Simulation summary

Crystal & Symmetry & Case & Functional & Remark & Result \\
\hline
Al3Ru2 & I4/mmm, no. 139 & vacancy-mediated migration of vanadium, Al-site substitutional–vacancy pair, vacancy also on the Al site & DFT-r2SCAN & not checked against measurements & solute-vacancy binding energy (positive if they attract) 0.14 eV \\
beta-Ga2O3 & C2/m, no. 12 & Se_O, 4-fold Ga-coordinated O site, mean distance 2.01 Å, total magnetic moment 0 μB for q = +6 and 1 μB for q = +5 & DD-r²SCAN & it has rearranged away from the named sites; one charge is never the lowest (negative U); an unsure charge correction & mass-weighted displacement ΔQ between the charge states (+6/+5) 3.85 amu^½ Å; largest displacement of an atom between the charge states (+6/+5) 0.32 Å \\
bixbyite In2O3 & Ia-3 & Ir on In's site, on the In site with 6 O neighbours at a mean 2.18 Å, net spin 2 μB at charge +2 and 1 μB at charge +1 & DFT-r2SCAN & this method missed its lab check & transition level above valence band (+2/+1) 0.68 eV; transition level below conduction band (+2/+1) 0.99 eV \\
3R-MoS2 & R3m, no. 160 & Bi_S, site 3a, first shell 3 × Mo at 2.40 Å on average, μi = μi(elemental) & r²SCAN+rVV10 with HSE06 band edges & not converged with the cell's size; not checked against measurements & formation energy with Fermi level in mid gap 2.23 eV; most stable charge with Fermi level in mid gap -1 e \\